Simulation summary

| Crystal | System | Functional | Shortest distance from the molecule's Hf to an inhibitor's F [Å] | h(Hf) of the precursor above the uppermost heavy atom of the unperturbed layer [Å] | net charge of the adsorbed molecule by Bader charge analysis [e] |
|---|---|---|---|---|---|
| Cu (111), bare | HfCl4 adsorbed on a full inhibitor layer of FC6H4NH2 (bound by FC6H4NH2 → C6H5NF* + ½ H2; 5.4 per nm²), 1.48 nm² surface unit cell | r2SCAN+rVV10 | 2.57 | 2.3 | 0.03 |